Computed values

## Sr2IrZn [R3m, no. 160]
r2SCAN+rVV10 results
cell volume per atom: 32 Å3/atom

## BaCu4AsS2 [P4/mmm]
r2SCAN meta-GGA results
cell volume per atom: 18 Å3/atom

## Cu2CdGeSeS3 [Cm]
r2SCAN meta-GGA results
cell volume per atom: 21 Å3/atom

## Sr2Th2GeSe3 [I4/mmm]
r2SCAN meta-GGA results
cell volume per atom: 28 Å3/atom